DFT results

Crystal, Space group, System, Theory, Density of states within about 0.4 eV of the Fermi level [states/eV per atom]
Pd3Cu7 intermetallic, P-1, "Ni substitutional on Pd (NiPd) (next to 12 Cu), substitution level 1/9", PBEsol, 0.447